Computed values

- solute F atom at the [1-10] symmetric tilt CSL boundary Σ27(115) in fcc Cu, solute concentration at the boundary of 1 atom/1.00 nm²: DFT-PBEsol (remark: the same calculation in r2SCAN missed its lab check) segregation energy at the preferred site with respect to the substitutional position in bulk Cu (negative = exothermic) -0.36 eV